Calculated properties

rev-vdW-DF2//r2SCAN+rVV10 gives the reaction Mo(PhEt)2 → C16H19Mo* + H* (by C-H scission; Mo(PhEt)2 = bis(ethylbenzene)molybdenum) at a full inhibitor layer of butanethiol (bound by BuSH → C4H9S* + ½ H2; 5.9 per nm²), less one molecule per cell, on clean Mo(110) (cell footprint 1.54 nm²) (remark: not checked against measurements; a structure isn't fully relaxed) a reaction energy with the products still adsorbed, referenced to the separated reactants of 0.74 eV.
RPBE//r2SCAN+rVV10 predicts that the etch step (*Si)2GeF2 + H(g) → (*Si)GeHF2 + *Si• (H• breaking the Ge-Si back bond, from the Ge side; once the site has reacted with 1 F2) on Si0.5Ge0.5(100)-(2×1), with one F on each dimer atom (at a site where one Ge atom starts bonded to F at 1.72, F at 1.77, Si at 2.39, Si at 2.40 Å, 1.22 nm² cell) (remark: not checked against measurements; one random arrangement of the alloy) has an energy of the product relative to the separated reactants of -1.04 eV.
RPBE//rev-vdW-DF2 gives the reaction Si(CH3)2(N(C(CH3)(NCH3))(CH3))* → Si(CH3)(N(C(CH3)(NCH3))(CH3))* + CH3* on Ru(0001) (remark: not checked against measurements) a reaction energy with each species adsorbed separately of -0.42 eV.
optB88-vdW//rev-vdW-DF2 predicts that the reaction Ti(NH3)Cl4* → Ti(HCl)(NH2)Cl3* on N/Ti-terminated TiN(100) (remark: this method puts whole depositions too far uphill) has a reaction energy with each species adsorbed separately of 1.40 eV.
RPBE//rev-vdW-DF2 predicts that CH2OH(a) → HCHO(a) + H(a) on the Ir(111) facet (remark: not checked against measurements) has a reaction energy with each species adsorbed separately of 0.12 eV.
rev-vdW-DF2//r2SCAN+rVV10 predicts that the reaction O-[C3H9Si]* + SiH2(NEt2)2 → O-SiH2(NEt2)* + [C3H9Si]NEt2 (SiH2(NEt2)2 = bis(diethylamino)silane) at a full inhibitor layer of (dimethylamino)trimethylsilane (bound by SiMe3(NMe2) + H* → SiC3H9* + C2H7N; 0.7 per nm²) on model SiOCH: methylated a-SiO2, 2.8 Si-CH3 nm⁻², 1.4 OH nm⁻² (cell footprint 1.45 nm²) (remark: not checked against measurements; one patch of a glass that a learned potential made; the slab may have a lower form) has a reaction energy with the products still adsorbed, referenced to the separated reactants of -0.48 eV and a ΔEr for non-interacting reactants going to non-interacting products of 0.08 eV.
r2SCAN+rVV10//rev-vdW-DF2 predicts that the reaction NH3* + Cl* → NH2* + HCl* on the W(110) surface (remark: not checked against measurements) has a reaction energy with each species adsorbed separately of 1.63 eV.
optB88-vdW//rev-vdW-DF2 gives the transfer of the cyclopentadienyl ring from adsorbed CpAl(CH3CH(CH2)CH3)2 to the Al/Co-terminated CoAl(110) surface to leave adsorbed Al(CH3CH(CH2)CH3)2 (remark: this method puts whole depositions too far uphill) a reaction energy with each species adsorbed separately of -0.16 eV.
optB88-vdW//rev-vdW-DF2 gives Al(Me-amd)Cl2* → AlCl2* + Me-amd* on Al/Ni-terminated NiAl(110) (Me-amd: N,N'-dimethylacetamidinate) (remark: this method puts whole depositions too far uphill) a reaction energy with each species adsorbed separately of 0.44 eV.
RPBE//rev-vdW-DF2 predicts that the reaction SiOH* → OH* + Si* on Si-terminated tetragonal MoSi2(112) (remark: not checked against measurements; the surface itself rearranges) has a reaction energy with each species adsorbed separately of -0.59 eV.
ωB97M-V//r2SCAN+rVV10 gives the reaction O-[C6H11]* + HfCp(NMe2)3 → O-Hf(C5H5)(NMe2)2* + [C6H11]NMe2 (HfCp(NMe2)3 = (cyclopentadienyl)tris(dimethylamido)hafnium) at a full inhibitor layer of 3-hexyne (bound by hexyne + H* → C6H11*; 2.5 per nm²), less one molecule per cell, on amorphous HfO2 with 6.7 OH per nm² (1.19 nm² cell) (remark: not checked against measurements; one patch of a glass that a learned potential made) a reaction energy with the products still adsorbed, referenced to the separated reactants of -1.95 eV and a ΔEr for non-interacting reactants going to non-interacting products of -1.23 eV.
r2SCAN+rVV10 gives the reaction [C2H3O2]* + Hf(NO3)4 → NO3* + [C2H3O2]Hf(NO3)3* at a full inhibitor layer of acetic acid (bound by AcOH → C2H3O2* + ½ H2; 6.7 per nm²), less one molecule per cell, on clean Cu(111) (cell footprint 1.48 nm²) (remark: not checked against measurements) a reaction energy with the products still adsorbed, referenced to the separated reactants of -1.47 eV.
rev-vdW-DF2 gives ligand loss from adsorbed Al(CH3CH(CH2)CH3) yielding one Al adatom and adsorbed CH3CH(CH2)CH3 on Al-terminated Al3Ta(110) (remark: this method puts whole depositions too far uphill) a reaction energy with each species adsorbed separately of -0.05 eV.
HSE06-D3(BJ)//r2SCAN+rVV10 gives the reaction MoF6 → MoF5* + F* on wz-CoO(0001) with 5.7 bridging OH nm⁻², as a model of the native oxide on cobalt (cell footprint 1.40 nm²) (remark: not checked against measurements; a structure isn't fully relaxed; its electronic state is in doubt; other bonds change too) a ΔEr for forming the adsorbed products from the non-interacting reactants, with the surface annealed of -2.95 eV.
rev-vdW-DF2//r2SCAN+rVV10 gives the reaction [C2H3O2]* + AlMe2(OiPr) → Me* + [C2H3O2]AlMe(OiPr)* (AlMe2(OiPr) = isopropoxodimethylaluminium) at a full inhibitor layer of acetic acid (bound by AcOH + OH* → C2H3O2* + H2O; 5.4 per nm²), less one molecule per cell, on amorphous Al2O3 with 7.2 OH per nm² (1.11 nm² cell) (remark: not checked against measurements; one patch of a glass that a learned potential made; the reference layer relaxed to a lower form; the slab has a lower form) a reaction energy with the products still adsorbed, referenced to the separated reactants of -0.19 eV.